a-SiO₂ (4.1 OH/nm²), Si atom (in a molecule with no bond to the surface; bonded to N and 3 C; one of 2 alike) of intact adsorbed SiMe3(NHSiMe3), surface coverage 0.69 nm⁻² by PBEsol ΔSCF on r2SCAN+rVV10 geometries (remark: its lab check passed, but had no case like this; one small patch, and a learned potential made the glass; the surface is metastable, as it has a lower form) → core-level Si 2p3/2 binding energy (from the vacuum level of the adsorbate-free surface, calibrated to one measured line) 105.70 eV, core-level Si 2p3/2 binding-energy shift (relative to the substrate's own line) -2.89 eV
gas-phase reaction Co(OAc)3 → Co(OAc)2 + OAc by a collision-limit estimate on ωB97M(2)//PBE0-D3(BJ) (remark: not checked against measurements; the functionals disagree widely) → log10 of an upper bound on the high-pressure rate constant in s⁻¹ (200 °C) -9.8, log10 of an upper bound on the high-pressure rate constant in s⁻¹ (300 °C) -4.4, log10 of an upper bound on the high-pressure rate constant in s⁻¹ (400 °C) -0.5
bare TiN(100) versus amorphous SiO2 with 4.1 OH per nm², initial uptake of (1-ethyl-1,4-cyclohexadiene)(ethylbenzene)ruthenium after the inhibitor butanethiol (100 Pa; a full layer wherever it stays), precursor at 10 Pa by transition-state theory on r2SCAN+rVV10 (no better than guessing on published processes) (remark: this method missed its lab check on sticking probabilities; first steps on ideal surfaces, not a film's selectivity; one patch of a glass that a learned potential made; the limits are for a further step that takes 1 s or no time; the reference surface relaxed to a lower form; the slab has a lower form; this approach missed its lab check on selectivity; uptake on SiO2 is rough; uptake on TiN(100) may be too low) → lower limit of log10 of the uptake rate on TiN(100) over that on SiO2 (150 °C) -76.7, lower limit of log10 of the uptake rate on TiN(100) over that on SiO2 (250 °C) -62.9, lower limit of log10 of the uptake rate on TiN(100) over that on SiO2 (350 °C) -52.9, upper limit of log10 of the uptake rate on TiN(100) over that on SiO2 (150 °C) -72.4, upper limit of log10 of the uptake rate on TiN(100) over that on SiO2 (250 °C) -55.7, upper limit of log10 of the uptake rate on TiN(100) over that on SiO2 (350 °C) -45.3
cyclo-CCH₂CH₂CHCHCH₂CH₂CH_ads at the Ir(211) surface by optB88-vdW//rev-vdW-DF2 (remark: the same calculation in rev-vdW-DF2 missed its lab check) → formation energy (against CH4(g) and H2(g)) 5.41 eV